DFT results

Crystal & Space group & System & Functional & E_g (RPBE) [eV] & measured \\
\hline
YRh₅ & P6/mmm, No. 191 & compare: mixture & RPBE & 0.00 & band gap = 0 eV (a metal, no gap) \\